Computed values

layered hexagonal (held flat) Al0.83Sc0.17N with compensating vacancies on 4.17% of the cation sites and compensating vacancies on 4.17% of the N sites, stress-free, one quasi-random Al38Sc8N46 cell
functional: HSE06 on r2SCAN+rVV10 geometries
remark: not checked against measurements
highest filled level relative to the wurtzite phase's (aligned at the anions): -0.11 eV
lowest empty level relative to the wurtzite phase's (aligned at the anions): 0.22 eV

layered hexagonal (held flat) GaN with compensating vacancies on 4.17% of the cation sites and compensating vacancies on 4.17% of the N sites, stress-free, Ga46N46 cell
functional: HSE06 on r2SCAN+rVV10 geometries
remark: not checked against measurements
highest filled level relative to the wurtzite phase's (aligned at the anions): 0.02 eV
lowest empty level relative to the wurtzite phase's (aligned at the anions): -0.19 eV